Calculated properties

With SCAN, we obtain for VCu in Pm-3m a cell volume per atom of 12.5 Å³/atom. Calculations on Ni$_{5}$Cr in Cmmm with HSE yield a density of states N(E) averaged over approximately E$_{F}$ ± 0.2 eV of 0.319 states/eV per atom, a spin polarisation of the electronic states near the Fermi level of -37.36 % and a maximum local spin moment of 3.309 μB. Calculations on Cs$_{4}$H$_{2}$ClBr in P2/m (external pressure of 6 GPa) with mBEEF yield a cell volume per atom of 30.3 Å³/atom. With r²SCAN, we obtain for Zn$_{2}$Be$_{2}$Te$_{3}$S in Pm a harmonic mean of the directional hole effective masses of 0.412 m_e, a largest normal-mode wavenumber at the simulation cell's Brillouin-zone center of 523.6 cm-1 and an E$_{mix}$ (ref. BeZnTe$_{2}$ and BeZnS$_{2}$, both Pmn21) of 60.46 meV/atom. With GGA-PBEsol, we obtain for Ba2Ag2AsP in P-6m2 a bulk elastic modulus of 56 GPa. With GGA-PBEsol, we obtain for Pb$_{3}$SrS$_{4}$ in R$\bar{3}$m (uniaxial strain ε = +1% along [1$\bar{1}$00]) (remark: without LO-TO splitting) a highest optical phonon frequency at Γ of 243 cm-1. With GGA-PBEsol, we obtain for Rb3KI4 in Cmmm a lowest optical phonon frequency at Γ (imaginary shown as negative) of 24.28 cm-1, an average ε$_{∞}$ of 2.888 and a directionally averaged long-wavelength refractive index of 1.700. Calculations on HgScAu2Si2 in P-6m2 with PET-OMAD-S (machine-learned potential) (remark: without LO-TO splitting) yield a highest optical phonon frequency at Γ of 323 cm-1.